First-principles data

1. NaNbS2 (space group P63/mmc, No. 194): AM05 calculated smallest direct gap 1.436 eV
2. K3PCl6 (space group Fm-3m, No. 225): r²SCAN calculated smallest direct gap 3.244 eV